Simulation summary

gaseous RuClBr (name: bromochlororuthenium) was studied in G0W0@ωB97X-D3(BJ)//ωB97X-D3(BJ) (remark: not checked against measurements), where its IE of occupied level 13, numbered from the top with degenerate levels merged equals 23.8 eV and its IE of occupied level 14, numbered from the top with degenerate levels merged equals 24.6 eV.